First-principles data

Within GGA-PBE, SrCaZr2O6 [P4/mmm] is found to have a conduction-band effective mass of 0.52 m_0.
Within GGA-PBE, ordered W0.25Mo0.75Te2 [Pmm2] (remark: doubtful) is found to have a conduction-band effective mass of 0.54 m_0.
Within r²SCAN, Pb2SnZrO6 [Fm-3m] is found to have a conduction-band effective mass of 0.30 m_0.
Within PBE+D3(BJ), ordered WSe1.25Te0.75 [Cm] (+2.4% biaxial strain in the (100) plane, other dimensions held) is found to have a conduction-band effective mass of 0.63 m_0.
SrZrO2Br2 [P4mm] was studied in GLLB-SC, where its conduction-band effective mass equals 1.11 m_0.
YInN2 [P4/nmm] was studied in GGA-PBE, where its conduction-band effective mass equals 0.29 m_0.
Within PBE+D3(BJ), In2GaAlO6 [Cm] is found to have a conduction-band effective mass of 0.22 m_0.
Al6P3As2Sb [P3m1] was studied in GGA-PBEsol (remark: doubtful: the gap is so narrow that the bands may be inverted), where its conduction-band effective mass equals 0.37 m_0.
Within rev-vdW-DF2, ferroelectric orthorhombic HfO2 is found to have a conduction-band effective mass of 1.82 m_0.
Within PW91, Li2TaNbO6 [C2] is found to have a conduction-band effective mass of 1.83 m_0.
Ge4SSe2Te [Pm] (+1% uniaxial strain along [010]) was studied in DFT-LDA (remark: doubtful), where its conduction-band effective mass equals 0.22 m_0.
KInP2S7 [C2] was studied in DFT-LDA, where its conduction-band effective mass equals 1.35 m_0.
LaScO3 [P3m1] was studied in DFT-LDA, where its conduction-band effective mass equals 1.03 m_0.
Within r²SCAN, ordered Sn1.5Si1.5N4 [Pm] (+2.4% biaxial strain in the (010) plane) is found to have a conduction-band effective mass of 0.29 m_0.
ordered Ge0.5Si0.5O2 [I-4] (-2.4% biaxial strain in the (110) plane) was studied in GGA-PBEsol, where its conduction-band effective mass equals 0.54 m_0.
Li3Sb [Fm-3m] (-1.2% biaxial strain in the (111) plane) was studied in GGA-PBE, where its conduction-band effective mass equals 0.37 m_0.
ZrGeO4 [P4/nbm] was studied in GGA-PBE, where its conduction-band effective mass equals 0.99 m_0.
Rb5AgTe3 [P-62m] was studied in PBE+D3(BJ), where its conduction-band effective mass equals 0.25 m_0.
Within DFT-LDA, CaCdSi2O6 [C2/c] is found to have a conduction-band effective mass of 0.42 m_0.
MgO [Fm-3m] (+1.5% uniaxial strain along [110], other dimensions held) was studied in PBE+D3(BJ), where its conduction-band effective mass equals 0.35 m_0.
Within GGA-PBE, Sc2TiGeO7 [Cmc21] is found to have a conduction-band effective mass of 2.42 m_0.
Within SCAN, LaTeCl [P4/nmm] is found to have a conduction-band effective mass of 0.43 m_0.
SrCeO3 [P3m1] (-3% biaxial strain in the (0001) plane) was studied in PBEsol+U (remark: doubtful), where its conduction-band effective mass equals 6.21 m_0.
Ga2AlPAs2 [Pm] was studied in GGA-PBEsol (remark: doubtful), where its conduction-band effective mass equals 0.17 m_0.